Simulation summary

SCAN predicts that tetragonal Ba2PbSn3O9 [P4/mmm, no. 123] has a calculated band-gap energy of 1.66 eV.
DFT-PBE gives Sb4Bi3Br3 [C2/m] an electronic DOS in a window of about ±0.2 eV centered on the Fermi energy of 0.537 states/eV per atom.
DFT (LDA) predicts that monoclinic SnPtS4 [P2/m, no. 10] has a calculated band-gap energy of 0.57 eV.
DFT-PBE gives orthorhombic TaNb3O8 [Pmmm, no. 47] ((010) in-plane biaxial strain of +2%, no out-of-plane cell relaxation) a calculated band-gap energy of 0.00 eV.
DFT-PBEsol gives tetragonal GaSb [P4/mmm, no. 123] (remark: doubtful: the k-mesh, or the interpolation on it, may be too coarse) a mean atomic volume of 23.1 Å³/atom.
DFT-PBEsol predicts that hexagonal Ca3SSe2 [P-6m2, no. 187] has a calculated direct band gap of 2.592 eV.
DFT-PBEsol predicts that rhombohedral MgZnSi2O6 [R3, no. 146] (+0.5% biaxial strain parallel to (10-10)) has a c-axis lattice parameter of 13.77 Å, a mass density of 4.461 g/cm³, an avg. NN distance rNN of 1.821 Å, a shortest center-to-vertex distance in the O coordination polyhedron of 1.766 Å, a distance from O to its farthest first-shell neighbor of 2.014 Å and an out-of-plane strain normal to (10-10) of -0.283 %.
MACE-MPA-0 (machine-learned potential) gives tetragonal ZnSc2SiO6 [I4/m, no. 87] a mean atomic volume of 10.0 Å³/atom.
DFT-PBE predicts that tetragonal WNi [P4/mmm, no. 123] (-2.4% biaxial strain parallel to (001)) has a lowest q = 0 optical phonon frequency ν_opt (minus sign if imaginary) of 178.0 1/cm.
MACE-MPA-0 (machine-learned potential) gives Fe2ZrSi2 [I4/mmm] (-1.2% biaxial strain in the (001) plane) a strain energy of 1.245 meV per atom and an average in-plane stress (tensile positive) of -1.194 GPa.
SCAN predicts that tetragonal Ga2NP [P-4m2, no. 115] has a mean atomic volume of 15.5 Å³/atom.
DFT-PBEsol predicts that a sheet of SnPt2S2Te3Se (+1.2% uniaxial strain along a shortest lattice vector) (remark: doubtful) has an ionisation energy of 5.35 eV.
DFT-PBEsol predicts that alpha′-Ag3In [Pm-3m] (+1.5% biaxial strain in the (110) plane, other dimensions held) has an electronic DOS in a window of about ±0.2 eV centered on the Fermi energy of 0.296 states/eV per atom, a ⟨vF⟩ of 12.27 10⁵ m/s, a strain energy of 5.630 meV per atom and an average in-plane stress (tensile positive) of 3.210 GPa.
DFT-PBEsol predicts that hexagonal Cr4AlGeC2 [P-6m2, no. 187] has a mean atomic volume of 10.8 Å³/atom.
DFT-PBE gives trigonal ScIn2GaN4 [P3m1, no. 156] an a-axis lattice constant of 3.477 Å, a c-axis lattice parameter of 11.20 Å, a mass density of 5.671 g/cm³, an avg. NN distance rNN of 2.076 Å, a shortest center-to-vertex distance in the Ga coordination polyhedron of 1.955 Å and a distance from Ga to its farthest first-shell neighbor of 2.085 Å.
As measured, MgSiO3 (enstatite, Pbca) has a band gap of 8.8 eV (300 K, normal-incidence specular reflectance). DFT-PBEsol predicts that bridgmanite (MgSiO3) [Pnma] has a calculated direct band gap of 5.902 eV.